{"compound": "Li2RuZr3", "space_group": "P4/mmm", "method": "PBEsol", "bulk modulus [GPa]": 83}